Simulation summary

formula; symmetry; case; theory; remark; result
LaIr3Si2; P6/mmm; -; PBEsol; -; density of states within about 0.2 eV of the Fermi level 0.249 states/eV per atom
CuZr; Cm; +1% biaxial strain in the (001) plane; LDA; -; density of states within about 0.2 eV of the Fermi level 1.021 states/eV per atom
tetragonal CsO2; I4/mmm; +2% biaxial strain in the (001) plane, other dimensions held; SCAN; -; "density of states within about 0.2 eV of the Fermi level 2.326 states/eV per atom; mean Fermi velocity 0.906 10⁵ m/s; energy relative to the unstrained cell 2.637 meV/atom; mean in-plane stress, positive in tension 1.116 GPa"
TiSTe; -; ultrathin sheet, +0.75% uniaxial strain in its plane, at right angles to a shortest lattice vector; PBEsol; -; "density of states within about 0.2 eV of the Fermi level 0.302 states/eV per atom; energy relative to the unstrained cell 0.188 meV/atom; uniaxial stress, positive in tension 0.453 N/m"
FeCoPt; I4mm; -; PBE; doubtful; density of states within about 0.2 eV of the Fermi level 1.000 states/eV per atom
B2 TiCu; Pm-3m; -; PBE; doubtful; "density of states within about 0.2 eV of the Fermi level 0.772 states/eV per atom; spin polarisation near the Fermi level -6.46 %"
Ag7In3; P3m1; -; LDA; -; density of states within about 0.2 eV of the Fermi level 0.316 states/eV per atom
VC; P-6m2; -; PBE; -; "density of states within about 0.2 eV of the Fermi level 0.779 states/eV per atom; mean Fermi velocity 2.687 10⁵ m/s; spin polarisation near the Fermi level -10.39 %; largest spin moment on one atom 0.462 μB"
VSiC2; P63mc; -; r2SCAN; -; density of states within about 0.2 eV of the Fermi level 0.460 states/eV per atom
Ni2AgSn; Fm-3m; -; WC; -; "density of states within about 0.2 eV of the Fermi level 0.548 states/eV per atom; mean Fermi velocity 6.341 10⁵ m/s"
HfCrTiN3; Imm2; -; PBE; -; "density of states within about 0.2 eV of the Fermi level 0.352 states/eV per atom; spin polarisation near the Fermi level -18.78 %; largest spin moment on one atom 2.113 μB"
MnFePtPd; P4mm; -; r²SCAN+rVV10; not the ground state; "density of states within about 0.2 eV of the Fermi level 0.551 states/eV per atom; mean Fermi velocity 5.283 10⁵ m/s; spin polarisation near the Fermi level -48.08 %; largest spin moment on one atom 3.974 μB"
ScAlP2; R-3m; on the lattice of ScAlAs2; PBE; -; density of states within about 0.2 eV of the Fermi level 0.133 states/eV per atom
Ni2AgCuSn4; P2/m; -; r2SCAN; -; density of states within about 0.2 eV of the Fermi level 0.389 states/eV per atom
Sc2AgGeN4; P-6m2; -; LDA; doubtful; density of states within about 0.2 eV of the Fermi level 0.208 states/eV per atom
VNbO4; Cmmm; -; PBEsol; -; "density of states within about 0.2 eV of the Fermi level 0.566 states/eV per atom; spin polarisation near the Fermi level 82.07 %; largest spin moment on one atom 1.183 μB; energy relative to the P21/c structure 15.29 meV/atom"
PtWS4; P2/m; -; MS2; -; density of states within about 0.2 eV of the Fermi level 0.464 states/eV per atom
NbVN2; P3m1; -0.5% biaxial strain in the (0001) plane; PBE; -; "density of states within about 0.2 eV of the Fermi level 0.380 states/eV per atom; energy relative to the unstrained cell 1.078 meV/atom; mean in-plane stress, positive in tension -3.312 GPa"
TiSnSe4; -; ultrathin sheet, +3.2% biaxial strain in its plane; PBEsol; doubtful; density of states within about 0.2 eV of the Fermi level 0.236 states/eV per atom
β-PtZr; -; -; LAK; -; "density of states within about 0.2 eV of the Fermi level 0.913 states/eV per atom; mean Fermi velocity 5.860 10⁵ m/s"
rutile tantalum(IV) oxide; -; at 6 GPa; revTPSS; -; density of states within about 0.2 eV of the Fermi level 0.370 states/eV per atom
rutile-type palladium difluoride; P42/mnm; -; PBE; -; density of states within about 0.2 eV of the Fermi level 0.777 states/eV per atom
Ag6InSn; P4/mmm; +1% uniaxial strain along [001]; PBEsol; -; "density of states within about 0.2 eV of the Fermi level 0.307 states/eV per atom; energy relative to the unstrained cell 0.234 meV/atom; uniaxial stress, positive in tension 0.358 GPa"
Ir3ZnN; Pm-3m; -; MS2; -; density of states within about 0.2 eV of the Fermi level 0.769 states/eV per atom
Fe3SnC; Pm-3m; -; r2SCAN; doubtful; density of states within about 0.2 eV of the Fermi level 0.577 states/eV per atom
fluorite-type cobalt disilicide; -; +0.75% biaxial strain in the (001) plane; PBEsol; -; "density of states within about 0.2 eV of the Fermi level 0.341 states/eV per atom; mean Fermi velocity 7.457 10⁵ m/s; energy relative to the unstrained cell 0.979 meV/atom"
TiTaC2; R-3m; on the lattice of ZrTaC2; PBE; -; density of states within about 0.2 eV of the Fermi level 0.339 states/eV per atom
lithium zinc antimonide; P4/nmm; +1.5% biaxial strain in the (100) plane, other dimensions held; r2SCAN; doubtful; density of states within about 0.2 eV of the Fermi level 0.047 states/eV per atom
Ta3S4; C2/m; -; PBE; -; density of states within about 0.2 eV of the Fermi level 0.417 states/eV per atom
ZrNbH4; R-3m; -; PBEsol; -; density of states within about 0.2 eV of the Fermi level 0.344 states/eV per atom
YCd3; Fm-3m; at 4 GPa; r²SCAN+rVV10; -; "density of states within about 0.2 eV of the Fermi level 0.283 states/eV per atom; mean Fermi velocity 9.309 10⁵ m/s"
Co2PdPtCu4; P4mm; -; PBEsol; -; "density of states within about 0.2 eV of the Fermi level 0.759 states/eV per atom; spin polarisation near the Fermi level -50.58 %; largest spin moment on one atom 1.821 μB"